{"compound": "(110)-oriented cubic AlZnCuPd surface", "space_group": "F-43m", "system": "8.4 Å film", "method": "r2SCAN meta-GGA", "density of states within about 0.2 eV of the Fermi level [states/eV per atom]": 0.327}
{"compound": "La6ZnBi2", "space_group": "P-62m", "method": "DFT (PBEsol)", "remark": "without LO-TO splitting", "highest zone-center phonon frequency [cm⁻¹]": 174}
{"compound": "BeGePAs", "space_group": "I212121", "system": "neutral P vacancy, 64-atom cell", "method": "SOGGA", "remark": "doubtful", "net spin moment of the cell [μB]": 0.497, "largest spin moment on one atom [μB]": 0.064}
{"compound": "tetragonal SnPb7S8", "space_group": "I4/mmm", "system": "point defect Sb_Pb (site 1 of 2), 1 in 14", "method": "DFT-LDA", "calculated widest gap near the Fermi level [eV]": 0.228, "calculated gap between filled and empty levels [eV]": 0.000}
{"compound": "Sc3RhGa3Si2", "space_group": "P31m", "system": "Mg substituting for Sc, 1 in 9", "method": "r2SCAN+D3(BJ)-ATM", "density of states within about 0.4 eV of the Fermi level [states/eV per atom]": 0.274}
{"compound": "monoclinic Cu3Ni8", "space_group": "C2/m", "method": "HSE06 hybrid DFT", "remark": "doubtful: it includes the strain energy of another functional's geometry", "formation energy [eV per atom]": 0.0}
{"compound": "La2Ni2AsP", "space_group": "P-6m2", "system": "(11-20) surface, 6.1 Å film", "method": "HSE06 hybrid DFT", "remark": "doubtful: this k-mesh is coarse for a metal", "electron affinity [eV]": 3.1}
{"compound": "monoclinic Al3Ga2In2As7", "space_group": "Cm", "system": "point defect Mg_Al (site 3 of 3), 1 in 9", "method": "WC", "calculated gap between filled and empty levels [eV]": 0.000}
{"compound": "Ga2BN2As", "space_group": "Imm2", "method": "DFT-LDA", "remark": "doubtful", "hole mass (harmonic mean over directions) [m_e]": 0.253}
{"compound": "hexagonal Sn3Pt2", "space_group": "P63/mmc", "system": "point defect Sc_Pt, 8.33% Sc", "method": "vdW-DF3-opt1", "density of states within about 0.4 eV of the Fermi level [states/eV per atom]": 0.391}
{"compound": "ZnGeO3", "space_group": "Pnma", "system": "Ag substituting for Ge, 1 in 8", "method": "DFT (PBEsol)", "net spin moment of the cell [μB]": 1, "largest spin moment on one atom [μB]": 0.296}
{"compound": "MgSn7O8", "space_group": "Amm2", "method": "SevenNet-0+D3(BJ) (machine-learned potential)", "lowest optical phonon at the zone centre (negative if imaginary) [cm⁻¹]": 63.53}
{"compound": "monoclinic Si2SSe3", "space_group": "Cm", "system": "point defect Sb_Si, 12.5% Sb", "method": "DFT-LDA", "calculated widest gap near the Fermi level [eV]": 0.890, "calculated gap between filled and empty levels [eV]": 0.000}
{"compound": "(001)-oriented orthorhombic Sc3SiSe2 surface", "space_group": "Immm", "system": "11.5 Å film", "method": "r2SCAN+D3(BJ)-ATM+SOC", "density of states within about 0.2 eV of the Fermi level [states/eV per atom]": 0.419}
{"compound": "IrPt3Ge4", "space_group": "Pm", "system": "neutral Ge vacancy (next to 2 Ge, 1 Ir and 5 Pt), 32-atom cell", "method": "r2SCAN+SOC", "density of states within about 0.4 eV of the Fermi level [states/eV per atom]": 0.266}
{"compound": "orthorhombic Al2NiY", "space_group": "Cmcm", "method": "r2SCAN+rVV10", "volume [Å³ per atom]": 18}
{"compound": "tetragonal Ag2Pd9Sc", "space_group": "P4/mmm", "method": "r2SCAN+SOC", "density of states within about 0.4 eV of the Fermi level [states/eV per atom]": 0.784}
{"compound": "orthorhombic AlGaB2As4", "space_group": "Amm2", "system": "point defect In_Al, 1 in 4", "method": "PET-OMat-S (machine-learned potential)", "substitution energy [eV]": 1.1}
{"compound": "trigonal Ge9Si2C", "space_group": "P3m1", "system": "point defect Sn_Si (site 2 of 2), 1 in 6", "method": "HSE06 hybrid DFT", "density of states within about 0.4 eV of the Fermi level [states/eV per atom]": 0.059}
{"compound": "cubic InRuNb6", "space_group": "Pm-3", "system": "point defect Au_Ru, 1 in 4", "method": "DFT (PBEsol)", "density of states within about 0.4 eV of the Fermi level [states/eV per atom]": 0.903}
{"compound": "BaHOBr", "space_group": "Pnma", "system": "I substituting for Br, 1 in 8", "method": "r2SCAN0", "calculated widest gap near the Fermi level [eV]": 6.541, "calculated gap between filled and empty levels [eV]": 6.541}
{"compound": "Ca6ZnGa", "space_group": "I4/mmm", "system": "(100) surface, 10.5 Å film", "method": "HSE06 hybrid DFT", "remark": "doubtful: it includes the strain energy of another functional's geometry", "surface energy [J/m²]": 0.5}
{"compound": "hexagonal Zr3CN2", "space_group": "P-6m2", "system": "point defect F_N (site 1 of 2), 1 in 12", "method": "r2SCAN meta-GGA", "lattice constant a [Å]": 3.232, "lattice constant c [Å]": 16.61, "mean distance from the doped site to its 6 nearest neighbours [Å]": 2.434, "change in volume per atom [%]": 0.875}
{"compound": "rhombohedral BiLi2RbCl6", "space_group": "R-3", "method": "MACE-MPA-0 (machine-learned potential)", "bulk modulus [GPa]": 14}